Br6 Ca1 Cd1 Cs2 (P-3m1) by r²SCAN+rVV10 => quadrupole coupling size (Br) 91.2 MHz, highest NQR line (Br) 47.8 MHz
O8 Rb1 Sb1 V2 (Pnma) by r2SCAN => quadrupole coupling size (Sb) 19.6 MHz, highest NQR line (Sb) 5.69 MHz
C14H8ClCrHgNO3 (P21) by r²SCAN+rVV10 => quadrupole coupling size (Cr) 12.8 MHz, highest NQR line (Cr) 6.42 MHz, field gradient Vzz (Cl) 18.8 ×10²¹ V/m², field gradient's asymmetry (Cl) 0.10, quadrupole coupling size (Cl) 37.2 MHz, highest NQR line (Cl) 18.6 MHz
Ca1 Li1 N1 (Pnma) by r2SCAN => quadrupole coupling size (Ca) 3.22 MHz, highest NQR line (Ca) 0.687 MHz, field gradient Vzz (N) 1.14 ×10²¹ V/m², field gradient's asymmetry (N) 0.33, quadrupole coupling size (N) 0.563 MHz, highest NQR line (N) 0.468 MHz
B1 Bi1 Pd4 (C2/c) by r2SCAN => quadrupole coupling size (Bi) 201 MHz, highest NQR line (Bi) 33.0 MHz
B1 Co1 F5 (C2/c) by r²SCAN+U => quadrupole coupling size (B) 0.032 MHz, highest NQR line (B) 0.016 MHz
Ba1 Bi1 Pt1 (C2/m) by r²SCAN+rVV10 => quadrupole coupling size (Bi) 471 MHz, highest NQR line (Bi) 74.7 MHz
Ge1 Mn1 O1 Te1 (P21/m) by r2SCAN => quadrupole coupling size (Ge) 98.6 MHz, highest NQR line (Ge) 16.3 MHz, field gradient Vzz (O) -5.17 ×10²¹ V/m², field gradient's asymmetry (O) 0.13, quadrupole coupling size (O) 3.20 MHz, highest NQR line (O) 0.957 MHz
Al2 Ba1 Mg10 (Fmmm) by r2SCAN => quadrupole coupling size (Al) 3.41 MHz, highest NQR line (Al) 0.990 MHz
nitrochlorobenzene (P-1) by r²SCAN+rVV10 => quadrupole coupling size (Cl) 72.7 MHz, highest NQR line (Cl) 36.6 MHz
SrCaMgAs2 (Cmc21) by r²SCAN+rVV10 => quadrupole coupling size (Ca) 1.66 MHz, highest NQR line (Ca) 0.356 MHz, field gradient Vzz (Mg) 0.98 ×10²¹ V/m², field gradient's asymmetry (Mg) 0.74, quadrupole coupling size (Mg) 4.72 MHz, highest NQR line (Mg) 1.30 MHz
As1 Cu1 Se2 (Pna21) by r2SCAN => quadrupole coupling size (As) 101 MHz, highest NQR line (As) 53.0 MHz
Ca3RhIn3Ge2 (P-62m) by r2SCAN => quadrupole coupling size (Ge) 69.4 MHz, highest NQR line (Ge) 11.6 MHz
Ni1 Ti1 Zn1 (Cmcm) by r2SCAN => quadrupole coupling size (Ni) 9.89 MHz, highest NQR line (Ni) 4.94 MHz, field gradient Vzz (Zn) 5.87 ×10²¹ V/m², field gradient's asymmetry (Zn) 0.27, quadrupole coupling size (Zn) 17.3 MHz, highest NQR line (Zn) 5.12 MHz
Fe1 Ge2 In3 Sc3 (P-62m) by r2SCAN => quadrupole coupling size (Ge) 31.3 MHz, highest NQR line (Ge) 5.22 MHz
Cs1 I3 Li2 (P-4m2) by r²SCAN+rVV10 => quadrupole coupling size (Li) 0.012 MHz, highest NQR line (Li) 0.007 MHz
SrLaPd2P2 (P-3m1) by r2SCAN => quadrupole coupling size (La) 11.8 MHz, highest NQR line (La) 2.53 MHz, field gradient Vzz (P) -4.11 ×10²¹ V/m², field gradient's asymmetry (P) 0.00
Be1 Ta1 (Cmcm) by r2SCAN => quadrupole coupling size (Be) 0.108 MHz, highest NQR line (Be) 0.055 MHz
Ca1 Ge1 In1 (C2/m) by r2SCAN => quadrupole coupling size (In) 96.7 MHz, highest NQR line (In) 15.2 MHz, field gradient Vzz (Ge) 8.49 ×10²¹ V/m², field gradient's asymmetry (Ge) 0.20, quadrupole coupling size (Ge) 40.2 MHz, highest NQR line (Ge) 6.69 MHz
Ba2 Ca1 Mg1 (P4/mmm) by r2SCAN => quadrupole coupling size (Ca) 0.373 MHz, highest NQR line (Ca) 0.080 MHz, field gradient Vzz (Mg) 0.13 ×10²¹ V/m², field gradient's asymmetry (Mg) 0.00, quadrupole coupling size (Mg) 0.616 MHz, highest NQR line (Mg) 0.185 MHz
As2 Ca1 Cu1 Mn1 (I-4m2) by r2SCAN => quadrupole coupling size (Mn) 13.2 MHz, highest NQR line (Mn) 3.97 MHz, field gradient Vzz (Cu) 1.55 ×10²¹ V/m², field gradient's asymmetry (Cu) 0.00, quadrupole coupling size (Cu) 8.24 MHz, highest NQR line (Cu) 4.12 MHz
Ba3La2Cr2Ti3O15 (Cmmm) by r²SCAN+U => quadrupole coupling size (Cr) 2.16 MHz, highest NQR line (Cr) 1.14 MHz
Co2 In1 V1 (P4/mmm) by r2SCAN => quadrupole coupling size (V) 3.52 MHz, highest NQR line (V) 0.753 MHz, field gradient Vzz (In) -8.61 ×10²¹ V/m², field gradient's asymmetry (In) 0.00, quadrupole coupling size (In) 161 MHz, highest NQR line (In) 26.8 MHz
MgPd9Sb2 (P4/mmm) by r2SCAN => quadrupole coupling size (Sb) 6.59 MHz, highest NQR line (Sb) 1.98 MHz
Pd2 Pt8 Ta1 (C2/m) by r2SCAN => quadrupole coupling size (Pd) 18.6 MHz, highest NQR line (Pd) 5.49 MHz
Ge2 In1 Tb2 (P4/mbm) by r2SCAN => quadrupole coupling size (Ge) 54.1 MHz, highest NQR line (Ge) 9.00 MHz
Ni2 Pd1 Pt1 (P4/mmm) by r2SCAN => quadrupole coupling size (Pd) 35.6 MHz, highest NQR line (Pd) 10.7 MHz
Mg2MnTi2S6 (C2/m) by r2SCAN => quadrupole coupling size (Mn) 16.5 MHz, highest NQR line (Mn) 4.89 MHz, field gradient Vzz (Ti) -2.76 ×10²¹ V/m², field gradient's asymmetry (Ti) 0.94, quadrupole coupling size (Ti) 16.5 MHz, highest NQR line (Ti) 3.20 MHz
Ge1 Mg1 Pt2 (Cmcm) by r2SCAN => quadrupole coupling size (Ge) 28.0 MHz, highest NQR line (Ge) 4.48 MHz
In1 O12 Tc3 (R3c) by r2SCAN => quadrupole coupling size (Tc) 9.14 MHz, highest NQR line (Tc) 1.51 MHz
CaNi2P2 (I4/mmm) by r2SCAN => quadrupole coupling size (Ni) 5.31 MHz, highest NQR line (Ni) 2.65 MHz, field gradient Vzz (P) 6.05 ×10²¹ V/m², field gradient's asymmetry (P) 0.00
Al1 Cr1 Pa1 (C2/m) by r2SCAN => quadrupole coupling size (Al) 6.47 MHz, highest NQR line (Al) 1.79 MHz